DFT results

Al grain boundary diffusion along the Σ9 (114)[1-10] symmetric tilt boundary in fcc Cu by RPBE (remark: the same calculation in r2SCAN missed its lab check) → energy of the segregated solute minus that at its most stable site in bulk Cu -0.03 eV